orthorhombic GaNiS4Y in Pnma
functional: r2SCAN+rVV10
formation energy from the elements: -1.28 eV per atom

orthorhombic GeHf3Si in Cmmm
functional: r2SCAN
formation energy from the elements: -0.80 eV per atom

rhombohedral MgSb4Te4 in R-3m
functional: r2SCAN+rVV10
formation energy from the elements: -0.27 eV per atom

hexagonal SbTe3V4 in P63/mmc
functional: r2SCAN+rVV10
formation energy from the elements: -0.51 eV per atom

trigonal In2O4Zn3 in P-3m1
functional: r2SCAN
formation energy from the elements: -1.42 eV per atom

triclinic B14C in P1
functional: SCAN
formation energy from the elements: -0.01 eV per atom

orthorhombic AgBiLi2 in Pnma
functional: r2SCAN+D4
formation energy from the elements: -0.39 eV per atom

monoclinic Bi2SbTe6Y in P21/m
functional: r2SCAN+rVV10
formation energy from the elements: -0.52 eV per atom